{"compound": "NaLi2As", "space_group": "Fm-3m", "method": "DFT (r2SCAN)", "ΔHf [eV atom⁻¹]": -0.7}